Simulation summary

crystal	symmetry	case	theory	computed bandgap [eV]
Zr3W2Si3	P63/mcm	+5.4% shear strain between [11-20] and [1-100]	GGA-PBEsol	0.00